amorphous InGaZnO4 (cooled at 270 K/ps), Ga atom (bonded to 4 O; 3.48 Å from the defect) at an O vacancy holding one H (charge -1; as H on metal; the missing O was bonded to 2 In and 2 Ga; nearest metals Ga at 1.8 Å, Ga at 2.3 Å, In at 2.5 Å, Zn at 3.4 Å and In at 3.5 Å)
functional: r²SCAN
remark: not checked against measurements; a learned potential made the glass; the structure isn't a minimum in HSE06; it may ionize in a larger cell; metals trap two of the electrons, and in HSE06 such forms are almost never as stable as charge +1; includes a lasting rearrangement of the glass; without the cell's charged background, about 0.2 eV higher per unit of positive charge; with the core hole its sign may differ
initial-state contribution to the Ga 1s binding energy shift from the average over Ga atoms in the defect-free film: 0.35 eV
defect-induced initial-state shift in the Ga 1s binding energy of the same atom: -0.28 eV

SiO2 on Si3N4, N atom (bonded to 1 H at 1.01 Å and 2 Si at 1.71 Å; 0.4 Å into the amorphous Si3N4 from the interface) in a stack
functional: HSE06
remark: one small model of the interface
IAO partial charge on N in the ground state: -1.03 e

otherwise clean AlN(10-10) surface, reaction NH2* → NH* + H* (decomposition of an adsorbed fragment; the group's H moves to a surface N atom that is three or more bonds from its site, and its N atom bonds to a surface Al atom that is two bonds from its site) at two bonded surface atoms (Al-NH2 and N-H), 1.23 nm² surface cell
functional: transition-state theory on HSE06-D3(BJ)//r²SCAN+rVV10
remark: r2SCAN+rVV10 missed its lab check on barriers
lg(k/s⁻¹), intermediate → TS, at 1100 °C: 7.6
lg(k/s⁻¹), intermediate → TS, at 1350 °C: 8.5
lg(k/s⁻¹), intermediate → TS, at 1600 °C: 9.1

the reaction Ru(cyclo[C(CHCH3)CHCHCHCH])(EtCp)* → Ru(EtCp)* + cyclo[C(CHCH3)CHCHCHCH]* on Ru(0001)
functional: rev-vdW-DF2
Ru-C bond length in the transition state (breaking bond): 2.59 Å
absolute value of the transition-state imaginary frequency, frozen slab: 80 cm^-1
q_Bader(ads) at the TS: -0.41 e
ZPVE correction to the forward barrier height: -0.02 eV

gaseous CuCl(NH2), name: amidochlorocopper
functional: ωB97M-V//ωB97X-D3(BJ)
remark: spin-contaminated; lacks the spin-orbit correction
Cl 3p character of the orbital vacated on vertical ionization: 63 %
Cu 3d character of the orbital vacated on vertical ionization: 34 %
rms radius of the orbital vacated by ionization without geometry relaxation: 1.5 Å

amorphous multicomponent oxide with In, Ga and Zn cations in a mole ratio of 4:1:1, O vacancy holding one H (charge 0; as H on metal; the missing O was bonded to 3 In and 1 Zn; nearest metals In at 1.9 Å, Ga at 1.9 Å, In at 2.5 Å, In at 3.0 Å and Zn at 3.0 Å)
functional: HSE06
remark: not checked against measurements; a learned potential made the glass; the structure isn't a minimum in HSE06; it may ionize in a larger cell
energy above the average of the two neighbouring charge states (positive values indicate a form that is never stable): 1.85 eV

first transition state in the aqueous cleavage of the Si-O bond of Si(OH)3-OB(OH)2 (a cluster model of borosilicate glass) by F⁻, 3 further explicit waters, etchant at 1 mol/L, associative path; at this point: Si-F forms
functional: B3LYP-D4/C-PCM
Si-O bond distance (bond to the leaving group): 1.645 Å
magnitude of the imaginary frequency ν‡: 177 cm^-1
forming Si–F bond distance: 2.142 Å
angle of the bond being formed to the leaving-group bond: 86 °

one strontium atom on an unsupported, defect-free hexagonal bilayer of SiO2
functional: RPBE on r²SCAN+rVV10 geometries
remark: the same calculation in r2SCAN+rVV10 missed its lab check
binding strength at the deepest site, measured from the isolated atom (positive if bound): -0.57 eV
penetration transition-state energy vs. free atom: 2.62 eV